Simulation summary

Ta2W3Ti4 in P-3m1
functional: LAK
remark: doubtful: it includes the strain energy of another functional's geometry
formation energy: 0.13 eV/atom

SrMg6In2 in P4/mmm
functional: PET-OMat-S (machine-learned potential)
formation energy: -0.14 eV/atom

Cs2SnSb2 in Ibam
functional: DFT (LDA)
formation energy: -0.42 eV/atom

Cd4HgTe5 in I-4m2
functional: r²SCAN+rVV10
remark: doubtful: it includes the strain energy of another functional's geometry
formation energy: -0.44 eV/atom

ScZr2Ge6 in P6/mmm
functional: AM05
remark: doubtful: it includes the strain energy of another functional's geometry
formation energy: -0.24 eV/atom

P2Te5 in Fdd2
functional: DFT-r2SCAN
remark: doubtful: it relaxed to a cell whose proportions differ from the given one's by over 8%
formation energy: 0.15 eV/atom

RbCdYCl6 in P312
functional: PET-MAD-S 1.6 (machine-learned potential)
formation energy: -2.18 eV/atom

In4AsBi3 in P-43m
functional: DFT-HSE06
formation energy: -0.11 eV/atom

Cd6TeSe5 in Cm
functional: DFT-PBEsol
formation energy: -0.53 eV/atom

Sc6Sb2PS3 in C2/m
functional: rev-vdW-DF2
remark: doubtful: it includes the strain energy of another functional's geometry
formation energy: -1.58 eV/atom

TeOH2 in Pca21
functional: HSE06+D3(BJ)
remark: doubtful: it includes the strain energy of another functional's geometry
formation energy: -0.03 eV/atom

TiCoSi in P4/nmm
functional: DFT (LDA)
formation energy: -0.85 eV/atom

Rb3NbSe4 in I-43m
functional: DFT (LDA)
remark: doubtful: it includes the strain energy of another functional's geometry
formation energy: -1.06 eV/atom

MgV2Rh3 in P4/mmm
functional: PET-OMat-S (machine-learned potential)
formation energy: -0.42 eV/atom

Zr4Nb4Al3Ga in Amm2
functional: DFT-HSE06
formation energy: -0.40 eV/atom

TiCu2Al2 in I4/mmm
functional: SCAN+rVV10
formation energy: -0.26 eV/atom